Crystal & Symmetry & Case & Method & Remark & Result \\
\hline
nitrogen on the oxygen site near the interface of a-HfO₂ on a-InGa₃Zn₂O₈ & - & site with 2 Hf and 1 In neighbors in amorphous InGa₃Zn₂O₈, 0.1 Å away from interface 1 & HSE06 & one site in one model; one charge is only metastable; the glass itself may hold the carrier; includes a wider rearrangement of the stack; not converged with the cell's size; its depth differs with its charge; this method missed its lab check & trap energy E_T − E_V for the +2/+1 transition, with respect to the a-InGa₃Zn₂O₈ valence band 3.35 eV; trap depth below the conduction band of amorphous InGa₃Zn₂O₈, +2/+1 transition -0.49 eV; trap energy E_T − E_V for the +2/+1 transition, with respect to the a-HfO₂ valence band 2.79 eV; trap depth below the conduction band of amorphous HfO₂, +2/+1 transition 2.76 eV; trap energy E_T − E_V for the +1/0 transition, with respect to the a-InGa₃Zn₂O₈ valence band 3.28 eV; trap depth below the conduction band of amorphous InGa₃Zn₂O₈, +1/0 transition -0.42 eV \\
I loss from adsorbed ScI₃ to give ScI₂* and I* on the Al/Sc termination of Al₃Sc(111) after preadsorption of 3.4 CH₃CH(CH₂)CH₃/nm² & - & periodic surface cell of 1.16 square nanometres & r²SCAN+rVV10//rev-vdW-DF2 & the same calculation in rev-vdW-DF2 missed its lab check on clean surfaces' barriers; the layer rearranges into a higher form than its reference, and a lower one may exist; the barrier may be too high, as the path starts above the reactants' lowest state; the saddle has no imaginary mode on a rigid slab & E_TS − E_IS, with the adsorbed reactant as initial state 0.46 eV \\
amorphous oxide of In and Ga in the atomic ratio 2:1 & - & In atom (bonded to 6 O at 2.09 to 2.48 Å), quenched sample no. 8, free of defects & LAK on r²SCAN geometries & such values missed their lab check, which had only other elements; a learned potential made the glass & C_Q (e²qQ/h) of ¹¹⁵In 255 MHz \\
an extra Cu atom in amorphous Ti37Al27C36 & - & relaxed from the largest voids, mean over sites & RPBE on r²SCAN geometries & the same calculation in r2SCAN missed its lab check; a learned potential made the glass; an estimate, as the glass settled further at some sites; other atoms move most in some hops; single hops understate the barrier to diffusion & E_sol at the TS of the minimum-barrier hop (vs. bulk Cu) 0.92 eV \\
AlRu & Pm3̄m & atomic F_ads on the (110) face, bulk-terminated (5 4 1̄) vicinal surface with [11̄1] steps and 10.9 Å wide terraces, F in a step site with 10.3 Å of step per F, coordinated to 1 Al and 1 Ru of the step edge & PBEsol & - & minimum of the 2 distinct heights above the unrelaxed step edge 1.17 Å; height over the unrelaxed step-edge position, the greater of the 2 distinct values 1.26 Å; in-plane offset Δx from the unrelaxed step edge in the step-down direction 0.60 Å; shortest F-Al interatomic distance 1.77 Å \\
HfO₂:Y (Pca2₁, 6.25% cation-site substitution, 1.56% of O sites vacant for charge balance) & - & epitaxially strained to the (001) plane of the polar phase at -1% biaxial strain, in its own lowest-energy orientation, single Hf₃₀Y₂O₆₃ SQS & PBEsol & not checked against measurements & theoretical VBM–CBM gap (counting any defect levels) 3.42 eV \\
zinc-blende Al₀.₇₅Sc₀.₂₅N co-doped with 2.08% Ca on the cation sublattice and 2.08% O on the anion sublattice & - & cell and ions relaxed to zero stress, single Al₃₅Sc₁₂CaN₄₇O SQS cell & r²SCAN+rVV10 & - & average volume per cation 22.86 Å³ \\
Nb6 cluster adsorbed on monolayer MoTe₂ & - & minimum-energy piled-up or vertical arrangement & r²SCAN+rVV10 & - & shortest intracluster Nb–Nb distance 2.58 Å; nearest-neighbour distance to surface Te 2.72 Å; total Bader charge of the cluster 1.45 e; net Hirshfeld spin moment of the cluster 1.5 Bohr magnetons; adhesion energy relative to the free cluster frozen in its supported geometry (positive = bound) 6.30 eV \\